According to optB88-vdW on rev-vdW-DF2 geometries, an ordered monolayer of the amine C12H27N (R-NH2 → RNH2*, R = dodecyl) on bare Au(111) (5.49 molecules per nm², 2 per cell) (remark: not checked against measurements; noisy by about 0.05 eV; without the herringbone reconstruction) has a bare-surface work function Φ0 of 5.49 eV.
At the r²SCAN+rVV10 on rev-vdW-DF2 geometries level, an ordered monolayer of the thiol C10H5F17S (R-SH → RS* + ½ H2, R = 1H,1H,2H,2H-perfluorodecyl) on Cu(110) (clean surface) (grafting density 2.79 molecules/nm², 1 per simulation cell) (remark: not checked against measurements) shows a bare-surface work function Φ0 of 4.56 eV.
According to rev-vdW-DF2, an ordered monolayer of the alkyne C12H5F17 (R-C≡CH → RCC* + ½ H2, R = 1H,1H,2H,2H-perfluorodecyl) on Ir(111) (clean surface) (grafting density 3.14 molecules/nm², 2 per simulation cell) (remark: not checked against measurements) has a bare-surface work function Φ0 of 5.79 eV.
According to BEEF-vdW on rev-vdW-DF2 geometries, an ordered monolayer of the carboxylic acid C9H18O2 (R-COOH → RCOO* + ½ H2, R = octyl) on Al(111) (clean surface) (grafting density 4.15 molecules/nm², 2 per simulation cell) (remark: not checked against measurements) has a bare-surface work function Φ0 of 4.27 eV.
At the optB88-vdW on rev-vdW-DF2 geometries level, an ordered monolayer of the carboxylic acid C12H22O2 (R-COOH → RCOO* + ½ H2, R = undec-10-enyl) on Ta(110) (clean surface) (grafting density 5.21 molecules/nm², 2 per simulation cell) (remark: not checked against measurements; noisy by about 0.05 eV) shows a bare-surface work function Φ0 of 4.99 eV.
According to optB88-vdW on rev-vdW-DF2 geometries, an ordered monolayer of the phosphonic acid C7H9O3P (R-PO(OH)2 → RPO3H* + ½ H2, R = benzyl) on Ni(111) (clean surface) (grafting density 3.85 molecules/nm², 2 per simulation cell) (remark: not checked against measurements; noisy by about 0.05 eV) has a bare-surface work function Φ0 of 5.39 eV.
At the optB88-vdW on rev-vdW-DF2 geometries level, an ordered monolayer of C6H6O (R-OH → RO* + H*, R = phenyl, H* on a surface anion) on clean (110) facet of RuO2 (grafting density 5.1 molecules/nm², 2 per simulation cell) (remark: not checked against measurements; r2SCAN+rVV10's magnetism here may be an artefact; noisy by about 0.05 eV) shows a bare-surface work function Φ0 of 5.75 eV.